| Compound | System | Theory | Remark | Isotropic ¹³C hyperfine coupling a [MHz] | Axial ¹³C hyperfine coupling b (A∥ = a + 2b) [MHz] |
|---|---|---|---|---|---|
| 4H-SiC | vanadium atom occupying a silicon lattice site, 4H polytype, charge -1, spin 1, on the quasi-cubic site of Si, about C3v symmetry, nucleus: C with 3 Si at 1.84 to 1.85 Å and 1 V at 2.03 Å, 2.03 Å from the atom with the most spin, mean of 3 alike | r2SCAN on HSE06 geometries | in a test radical the isotropic part was over 25% off the all-electron value | -10.8 | 0.30 |